DFT results

HfSn3O8 (C222), on the lattice of HfTi3O8 by r²SCAN => hole effective mass m_h* harmonically averaged over directions 2.107 mₑ
WO3 (P-42_1m, #113) by PBE (remark: doubtful) => hole effective mass m_h* harmonically averaged over directions 1.771 mₑ